## transition state for H penetration into the Ir(100) surface, 1.7 H atoms/nm², between its most stable site up to 2.15 Å deep and that 2.15 to 4.3 Å deep
rev-vdW-DF2 results
remark: the real surface reconstructs, unlike this one
lower of the two H vibrational frequencies perpendicular to the path (host atoms fixed): 1592 1/cm
larger of the two hydrogen normal-mode frequencies transverse to the reaction path with the host immobilized: 1700 1/cm

## the transition state for diffusion of H into the Si-terminated CoSi2(111) surface, the most weakly bound atom of an adsorbed layer of 10.1 H atoms/nm² (5 per cell), with the others left on the surface, between its most stable site up to 2.58 Å deep and that 2.58 to 5.16 Å deep
rev-vdW-DF2 results
lower of the two H vibrational frequencies perpendicular to the path (host atoms fixed): 1142 1/cm
larger of the two hydrogen normal-mode frequencies transverse to the reaction path with the host immobilized: 1727 1/cm

## atomic H adsorbate on the Cu(110) slab, 1.8 H atoms/nm², most stable site
rev-vdW-DF2 results
frozen-host frequency of the lowest-lying of the three vibrational modes of the hydrogen atom: 564 1/cm
second lowest of the three H normal-mode frequencies in a rigid host: 921 1/cm
ν_max(H) (highest of 3 modes, fixed host): 1044 1/cm

## subsurface hydrogen occupying an interstitial position in Si-terminated NiSi2(111), the most weakly bound atom of an adsorbed layer of 9.8 H atoms/nm² (5 per cell), with the others left on the surface, most stable site 2.58 to 5.16 Å deep
rev-vdW-DF2 results
frozen-host frequency of the lowest-lying of the three vibrational modes of the hydrogen atom: 207 1/cm
second lowest of the three H normal-mode frequencies in a rigid host: 1167 1/cm
ν_max(H) (highest of 3 modes, fixed host): 1484 1/cm

## interstitial H in the Rh(111) subsurface, the most weakly bound atom of an adsorbed layer of 14.2 H atoms/nm² (8 per cell), with the others left on the surface, most stable site 2.15 to 4.3 Å deep
rev-vdW-DF2 results
frozen-host frequency of the lowest-lying of the three vibrational modes of the hydrogen atom: 595 1/cm
second lowest of the three H normal-mode frequencies in a rigid host: 598 1/cm
ν_max(H) (highest of 3 modes, fixed host): 646 1/cm

## single H atom inserted into amorphous Ti35Al15N50, in one cell, at the highest saddle of the easiest endless path, with nearby atoms Ti 1.69, Al 1.88, N 2.06 Å away
r2SCAN results
remark: a learned potential made the glass; no mode is imaginary here, as the unstable one also moves the host
H vib. freq. (lowest of 3, fixed host): 458 1/cm
middle of the three H normal-mode frequencies in a rigid host: 1268 1/cm
hydrogen vibrational wavenumber in the fixed host (highest of three modes): 1755 1/cm